DFT results

Within r2SCAN-D4//ωB97X-D3(BJ), the gas-phase dissociative electron attachment e⁻ + In(allyl)2 → In(allyl)⁻ + allyl (remark: not checked against measurements) is found to have a 0 K thermochemical threshold energy of -0.10 eV.
Ta [Im-3m] (in tension along [221], other stresses relaxed) was studied in r2SCAN (remark: past the first instability in r2SCAN), where its effective elastic modulus of the slowest sound wave at tensile strain ε = 22.5% equals -5.1 GPa, its effective elastic modulus of the slowest sound wave at tensile strain ε = 25% equals -13.7 GPa and its effective elastic modulus of the slowest sound wave at tensile strain ε = 27.5% equals -23.1 GPa.
A Sn atom (in C6H18N3Sn; bonded to 3 N, and to N of the surface) of the adsorbed product of the step N-H* + Sn(NMe2)4 → N-Sn(NMe2)3* + HNMe2 on β-Si3N4(0001) surface with 6.0 NH2 and 6.0 NH groups per nm² (surface concentration Γ = 0.67 nm⁻²) was studied in PBEsol ΔSCF on r2SCAN+rVV10 geometries (remark: not checked against measurements; the product may have lower forms), where its core-level Sn 3d5/2 binding-energy shift (relative to Sn bonded to 4 N in gaseous Sn(NMe2)4) equals -0.90 eV.
Gd substituting for La in A-lanthanum sesquioxide was studied in r2SCAN (remark: may be far off, from a poor partition), where its Bader charge of the Gd atom in charge state +2 equals 2.15 e and its Bader charge of the Gd atom in charge state 0 equals 2.15 e.
a suspended 5-cation-layer-thick membrane cut parallel to the (011) plane of polar orthorhombic HfO2 (Pmn2_1) (indexed on a 3.4 × 5.1 × 3.8 Å cell, with 4 H2O taken up on each face per 43 Å² cell, faces named by its polarization as cut) was studied in r2SCAN+rVV10 (remark: not checked against measurements; the film left that phase as it relaxed, and what it became depends on the search), where its avg. O bond length (O CN = 3, negative polar face) equals 2.11 Å, its average Bader charge of 3-fold cation-coordinated oxygen at the negatively polarized surface equals -1.32 e, its avg. O bond length (O CN = 4, negative polar face) equals 2.18 Å, its average Bader charge of 4-fold cation-coordinated oxygen at the negatively polarized surface equals -1.35 e, its mean M–(μ_1-OH) distance on the P− side equals 2.14 Å and its average Bader charge q_B of OH attached to 1 cation on the negatively polarised face equals -0.69 e.
the gas-phase reaction Sn(NH2)3(NMe2) → Sn(NH2)2(NMe2) + NH2 was studied in a collision-limit estimate on PBE0-D3(BJ) (remark: not checked against measurements), where its log10 of the upper limit to the high-pressure-limit rate constant (s⁻¹) at 200 °C equals -12.3, its log10 of the upper limit to the high-pressure-limit rate constant (s⁻¹) at 300 °C equals -6.9 and its log10 of the upper limit to the high-pressure-limit rate constant (s⁻¹) at 400 °C equals -3.2.
the gas-phase reaction Cd(OH) → Cd + OH was studied in ωB97M(2)//PBE0-D3(BJ) (remark: not checked against measurements), where its ΔH_diss(298 K) of the bond equals 141.6 kJ/mol.
Within r2SCAN with semicore states, an In atom (bonded to 5 O at 2.09 to 2.19 Å) in amorphous In-Ga-Zn oxide (In:Ga:Zn = 5:1:3) (defect-free, quenched sample 3) (remark: such values missed their lab check, which had only other elements; a learned potential made the glass; the sign means little, as η is near 1) is found to have a ¹¹⁵In quadrupolar coupling constant C_Q of 255 MHz.